{"formula": "Pt6CoNiSi8", "sg": "No. 8", "case": "biaxial ε∥ = +3%, (001) plane", "xc": "PBEsol", "a-axis length [Å]": 12.10, "b-axis length [Å]": 7.283, "lattice parameter c [Å]": 5.299, "volumetric mass density [g/cm3]": 10.76, "mean NN distance [Å]": 2.375, "shortest center-to-vertex distance in the Si coordination polyhedron [Å]": 2.332}